monoclinic gallium sesquioxide, Ti replacing Ga paired with a H interstitial defect, Ga sublattice position coordinated by 6 O atoms, mean separation 2.00 Å, total spin magnetization 0 μB (charge state +2), 1 μB (charge state +1), metastable state of the +1 defect by r2SCAN + one-dimensional multiphonon theory with HSE06 coupling (remark: the pair isn't bound at some charges; from an extrapolated curve; other routes probably dominate; such values missed their lab check badly, and real capture can be far faster) => σ_n(T = 300 K) for direct multiphonon capture of an electron at a defect of charge +2 4.5e-17 cm²
(110)-oriented NiF2 surface, top Ni atom (originally bonded to 5 F) carrying 1 Br (the surface has 1 F fewer), in-plane supercell area: 1.20 nm2 by r2SCAN+rVV10 (remark: a state may be metastable) => Bader atomic charge of Ni 1.36 e, outward movement of the Ni atom 0.02 Å, minimum Ni-surface bond length 1.95 Å, residual coordination number of the Ni atom to the surface 4
bare Co(0001) slab, C atom (bonded to 2 H, C and Ga; C-C 1.52 Å, C-Ga 2.00 Å) of intact adsorbed GaEt3, at a coverage of 1.19/nm² by RPBE ΔSCF on r2SCAN+rVV10 geometries (remark: its lab check passed, but had no case like this; at best metastable, as a reacted form is lower) => C 1s binding energy (referenced to the Fermi level, calibrated to one measured line) 283.30 eV
amorphous In-Ga-Zn-O (In:Ga:Zn = 1:3:2), Ga atom (bonded to 5 O; 3.95 Å from the defect) at interstitial H (charge -1; as a hydroxyl; nearest metals Ga at 2.4 Å, Zn at 2.5 Å, In at 2.6 Å, Zn at 2.8 Å and Zn at 2.8 Å) by DFT-r2SCAN (remark: such values missed their lab check; a learned potential made the glass; metals trap two of the electrons, and in HSE06 such forms are almost never as stable as charge +1) => C_Q(⁷¹Ga) -15.2 MHz, asymmetry parameter η of the electric field gradient tensor 0.67
clean Ge(001)-2×1, band of the rock of AsH2 bonded to Ge (one mode per cell) at the reacting site after the step AsH3(g) → AsH2* + H* (at the two atoms of one dimer (bare Ge and bare Ge)), 2.6 nm² cell by DFT-PBEsol (remark: not checked against measurements; the product may have lower forms) => IR intensity per cell with the field normal to the surface 2.0 km/mol
vanadium(III) nitride (VN) (P-6m2, #187), vacancy-assisted Rh migration, occupying the V lattice site, associated with a missing V atom by RPBE on r2SCAN geometries (remark: the same calculation in r2SCAN missed its lab check) => Q at fixed vacancy concentration 2.12 eV
titanium disilicide (TiSi2) (P6_222, #180), C40 crystal, stretched in the [0001] direction, cell otherwise free to relax by DFT-r2SCAN (remark: not checked against measurements; approximate; only a few wavevectors were tested) => Cauchy stress at the first lattice instability (soft-phonon type) 30.4 GPa, tensile engineering strain at first instability 11.5 %
hafnium(IV) oxide (HfO2) (Pca2_1, #29), Y replacing Hf paired with a H interstitial defect, C1 geometry, q = 0 by DFT-r2SCAN => H–O bond length at the defect 0.972 Å, H···A distance (A = nearest acceptor faced by the defect H, here O) 1.952 Å, net integrated spin magnetization 0 Bohr magnetons
magnesium monoxide (MgO), Fe replacing Mg, charge -1, spin 3/2, about D2h symmetry, nucleus: O with 5 Mg at 2.01 to 2.09 Å and 1 Fe at 2.22 Å, 2.22 Å from the atom with the most spin, mean of 2 alike by DFT-HSE06 => net p-electron spin within the atom's projector augmented-wave sphere 0.016 electrons
gas-phase formation of Al(CH3)BrCl and BBr2CH3 from Al(CH3)2Cl and BBr3 via ligand exchange by r2SCAN-D4//ωB97X-D3(BJ) (remark: not checked against measurements) => Δ‡H at 298 K (singlet PES, referenced to separated reactants) 7.7 kJ/mol
aqueous conversion of [Sn(C6H5O2)(H2O)2]⁺ (seesaw, singlet, ligand bound by 1 phenolic O and 1 phenolic OH, protonated at coordinated phenolic O) to [Sn(C6H5O2)(H2O)3]⁺ (seesaw, singlet, ligand bound by 1 phenolic O, protonated at phenolic O), balanced by liquid water; ligand, in any protonation state: catecholate by ωB97M-V/SMD//B3LYP-D4 with 12 explicit outer waters and a learned potential's vibrations (remark: not checked against measurements; unsure by about 10 kJ/mol) => standard Gibbs free energy change at 25 °C 18.0 kJ/mol
bare Mo(110), Ta atom (bonded to 5 F, and to Mo of the surface) of intact adsorbed TaF5, coverage 0.89 per nm² by RPBE ΔSCF on r2SCAN+rVV10 geometries (remark: its lab check passed, but had no case like this; partly dissociated, with a bond stretched by over 18%; its calibration, in a metal, may not carry over; less sure for a transition metal in a compound) => Ta 4f7/2 binding energy (referenced to the Fermi level, calibrated to one measured line) 24.65 eV
Al8As7Sb (F-43m, #216), Mn replacing Al, site 16e of an ordered alloy, neighbours 3×As and 1×Sb, ⟨d⟩ = 2.49 Å, most favourable growth regime, elemental-referenced chemical potentials of -0.43 eV (Mn) and -0.36 eV (Al) by r2SCAN with HSE06 band edges (remark: not checked against measurements) => defect formation energy at the valence band maximum (q = 0) 1.08 eV, defect formation energy at the valence band maximum (q = -1) 1.92 eV, formation energy for E_F in the middle of the band gap 1.08 eV
interstitial H in amorphous In2O3 (in cells of 150 atoms), averaged across sites by HISS (remark: a learned potential made the glass; leaves out levels buried in the valence band, so may be too shallow) => E_KS − E_CBM for the occupied H level, q = -1 -2.21 eV
θ-TaN(0001), with a full layer of NH in the places of the next N, band of the antisymmetric Ta-N stretch of NH bonded to three Ta (mixed with the skeletal bend at NH bonded to three Ta; the higher in wavenumber of 2 such; 7 modes per cell), slab model with a cell area of 0.9 nm² by rev-vdW-DF2 (remark: not checked against measurements; an idealized termination) => IR intensity per cell with the field normal to the surface 0.0 km/mol
the gas-phase protolysis Ir(cod)Cp + HCl → Ir(cod)Cl + CpH, cod: 1,5-cyclooctadiene by PW6B95-D3(BJ)//ωB97X-D3(BJ) (remark: the same calculation in ωB97M-V missed its lab check on transition metals' reaction enthalpies) => ΔH_r(T = 298 K) 100.5 kJ/mol